GaInAg2TeSe3 in P1, no. 1 / r2SCAN-L / V/N 28.2 Å³/atom